Computed values

Ga<sub>2</sub>SeS<sub>2</sub> (Cmc2<sub>1</sub>) was studied in HSE, where its calculated smallest direct gap equals 2.21 eV.

Within r²SCAN+U, Fe<sub>4</sub>(SeO<sub>3</sub>)<sub>3</sub>(SeO<sub>4</sub>)<sub>3</sub> (P-1) is found to have a maximum on-site magnetic moment of 4.04 μ_B, a saturation magnetic polarisation J<sub>s</sub> of 0.00 T and a FM stabilisation energy against the most favourable competing order of -21 meV per magnetic atom.

MgBeSe<sub>2</sub> (Pna2<sub>1</sub>) was studied in r²SCAN+rVV10, where its magnetic moment equals 0.00 μB per atom.

Within GGA-PBEsol, KSiTe<sub>2</sub> (P-42<sub>1</sub>c) is found to have a calculated density of 3.68 g/cm^3 and an energy relative to the most stable decomposition products of 22 meV/atom.